DFT results

ordered BaZr0.5Ti0.5O3 in Fm-3m, zirconium-site hafnium (HfZr), 1/4 substitution
functional: DFT (PBEsol)
remark: doubtful
ΔE_sub: -0.19 eV

ordered In0.125Ga0.25Al0.625N in P-42m, aluminum-site mercury (HgAl) (site 2 of 2), 1/10 substitution
functional: PET-OMat-S (machine-learned potential)
ΔE_sub: 6.74 eV

natrotantite (Na2Ta4O11), sodium-site lithium (LiNa), 1/4 substitution
functional: DFT (PBEsol)
ΔE_sub: 0.02 eV

ZrAsBr, S substituting for Br in a sheet, 1 in 12
functional: DFT-LDA
ΔE_sub: 0.93 eV

AlSc4N5 in I4/m, C substituting for N (next to 2 Al and 4 Sc), 1 in 15
functional: DFT (PBEsol)
ΔE_sub: 4.06 eV

rock-salt titanium carbide, titanium-site bismuth (BiTi), 1/16 substitution
functional: DFT (PBEsol)
ΔE_sub: 9.31 eV

ordered PbSe0.5Te0.5 in P-1, selenium-site phosphorus (PSe), 1/8 substitution
functional: r2SCAN+rVV10
remark: doubtful: it includes the strain energy of another functional's geometry
ΔE_sub: 1.94 eV

Pb3S2Se in P-3m1, sulfur-site chlorine (ClS), 1/8 substitution
functional: optB86b-vdW
remark: doubtful: it includes the strain energy of another functional's geometry
ΔE_sub: -0.14 eV

gahnite (zinc aluminate), zinc-site lithium (LiZn), 1/4 substitution
functional: SevenNet-0 (machine-learned potential)
ΔE_sub: 0.42 eV

Si4CGe3 in R3m, silicon-site phosphorus (PSi) (next to 1 C), 1/16 substitution
functional: DFT-LDA
ΔE_sub: 0.02 eV

niobium phosphide in I41md, niobium-site tungsten (WNb), 1/18 substitution
functional: DFT (PBEsol)
remark: doubtful
ΔE_sub: 1.03 eV

SnSi2O6 in C2, In substituting for Sn, 1 in 4
functional: DFT (PBEsol)
ΔE_sub: 2.42 eV

NbMo2CrN4 in P-6m2, Fe substituting for Cr, 1 in 4
functional: DFT (PBEsol)
remark: doubtful: the run may have ended in a false, metastable or unconverged electronic or spin state
ΔE_sub: 2.18 eV

ordered SnS0.5Se1.5 in P3m1, sulfur-site nitrogen (NS), 1/4 substitution
functional: DFT-LDA
remark: doubtful: it includes the strain energy of another functional's geometry
ΔE_sub: 2.71 eV

fcc silver, substitutional zinc (ZnAg), 1/27 substitution
functional: DFT (PBE)
remark: doubtful
ΔE_sub: -0.26 eV

GeSiO4 in C2221, Ag substituting for Si, 1 in 4
functional: r2SCAN meta-GGA
remark: doubtful: it includes the strain energy of another functional's geometry
ΔE_sub: 11.67 eV

Al4P3N in P-43m, phosphorus-site germanium (GeP), 1/12 substitution
functional: DFT (PBEsol)
remark: doubtful: it includes the strain energy of another functional's geometry
ΔE_sub: 2.09 eV

LiC in Immm, carbon-site boron (BC), 1/16 substitution
functional: DFT (PBEsol)
ΔE_sub: 2.47 eV

TaMoS4 in P-6m2, As substituting for S (next to 3 Ta), 1 in 16
functional: optB86b-vdW
remark: doubtful: it includes the strain energy of another functional's geometry
ΔE_sub: 2.42 eV

Co3NiSi8 in Pm-3m, silicon-site indium (InSi), 1/16 substitution
functional: MACE-MPA-0 (machine-learned potential)
ΔE_sub: 1.63 eV

ordered Sn0.5Si1.5GeC in Pmm2, germanium-site phosphorus (PGe) (2-fold site), biaxially strained by +3% in the ordered crystal's own (001) plane, 1 out of 8
functional: DFT (PBEsol)
ΔE_sub: -0.17 eV

ordered Ge1.5Si1.5N4 in C2, silicon-site gallium (GaSi) (site 2 of 2), 1/6 substitution
functional: MACE-MPA-0 (machine-learned potential)
ΔE_sub: 2.10 eV

MoSSe in Cm, sulfur-site iodine (IS) (site 4 of 4), 1/8 substitution
functional: r2SCAN meta-GGA
remark: doubtful: it includes the strain energy of another functional's geometry
ΔE_sub: 2.09 eV

ordered In0.5Ga0.5S0.75Se0.25 in Pm, indium-site cadmium (CdIn) (next to 1 Ga, 2 S and 1 Se), 1/8 substitution
functional: DFT (PBEsol)
remark: doubtful: it includes the strain energy of another functional's geometry
ΔE_sub: 2.07 eV